DFT results

formula	system	theory	remark	solute energy at the fracture surface, left in place after cleavage, relative to substitutional solution in bulk Mo (negative = segregates) [eV]
Sc at the Σ7 (321)/[-111] symmetric tilt GB in bcc Mo	solute coverage of one atom per 0.93 nm²	r2SCAN	not checked against measurements	-1.02